Computed values

compound  symmetry  system  functional  remark  lowest plasmon energy (best-conducting or mean polarization) [eV]
T2-V$_{5}$SiB$_{2}$  -  wavelength: 430, thickness: 10  r²SCAN, for the best-conducting or the mean polarisation  above a zero of ε1 at 0.42 eV that is too damped to count  22.36
LuCo$_{3}$Be$_{2}$  P6/mmm, No. 191  wavelength: 633, thickness: 10  PBEsol, for the best-conducting or the mean polarisation  above a zero of ε1 at 7.99 eV that is too damped to count  14.54
MgAg$_{6}$Sn  P4/mmm, No. 123  -  r²SCAN, for the best-conducting or the mean polarisation  -  8.53
Rh$_{7}$Ir$_{2}$  P-31m, No. 162  -  r²SCAN, for the best-conducting or the mean polarisation  -  9.21
Zr$_{8}$C$_{3}$N$_{2}$  R-3m, No. 166  -  r²SCAN, for the best-conducting or the mean polarisation  above a zero of ε1 at 1.52 eV that is too damped to count  16.64
Y$_{4}$Ni$_{2}$InSi$_{4}$  C2/m, No. 12  -  r²SCAN, for the best-conducting or the mean polarisation  above a zero of ε1 at 0.77 eV that is too damped to count  15.15
Hf$_{2}$CuSi$_{2}$  C2/m, No. 12  -  r²SCAN, for the best-conducting or the mean polarisation  above a zero of ε1 at 0.99 eV that is too damped to count  18.53
Pu$_{2}$ZnGa$_{3}$  P6/mmm, No. 191  -  r²SCAN, for the best-conducting or the mean polarisation  above a zero of ε1 at 1.18 eV that is too damped to count  13.87
CaLaGe3  Cmcm  -  r²SCAN, for the best-conducting or the mean polarisation  above a zero of ε1 at 1.13 eV that is too damped to count  13.60
Mn$_{3}$GeC  I4/mcm, No. 140  -  r²SCAN, for the best-conducting or the mean polarisation  above a zero of ε1 at 0.29 eV that is too damped to count  19.39
LaFeAl4  Pmma  -  r²SCAN, for the best-conducting or the mean polarisation  above a zero of ε1 at 0.35 eV that is too damped to count  14.18
Hf$_{4}$Zn$_{2}$O  C2/m, No. 12  -  r²SCAN, for the best-conducting or the mean polarisation  above a zero of ε1 at 1.37 eV that is too damped to count  16.65
Fe$_{6}$Al$_{2}$C  P4/mmm, No. 123  -  r²SCAN, for the best-conducting or the mean polarisation  above a zero of ε1 at 0.40 eV that is too damped to count  18.04
Y$_{3}$MnCo$_{8}$  R3m, No. 160  -  r²SCAN, for the best-conducting or the mean polarisation  above a zero of ε1 at 0.65 eV that is too damped to count  14.17
Ti3Sn  Pm-3m  -  r²SCAN+rVV10, for the best-conducting or the mean polarisation  above a zero of ε1 at 0.57 eV that is too damped to count  16.82
Sc$_{2}$Mo  P4/nmm, No. 129  wavelength: 633, thickness: 10  PBEsol, for the best-conducting or the mean polarisation  -  11.40